Task: estimate the r2SCAN+U result for KCrO2 [R-3m] (at 300 K).
Answer: median mean free path (MFP) of heat-conducting phonons 24 nm, median phonon group velocity (heat-carrying modes) 3.9 km/s and median phonon scattering time for heat-carrying modes 7.0 ps

Task: estimate the r2SCAN result for FeGa12U4 [Im-3m] (remark: without LO-TO splitting).
Answer: highest-frequency Γ mode without LO–TO splitting 247 cm^-1